NaPb2RbSe3 (P-1, no. 2) was studied in r2SCAN+rVV10, where its ρ_calc equals 5.69 g/cc and its cohesive energy per atom equals 3.23 eV/atom.
Within r2SCAN+U+rVV10, Mn2O4Sr (C2221, no. 20) is found to have a ρ_calc of 5.32 g/cc and an energy relative to competing phases of 33 meV atom⁻¹.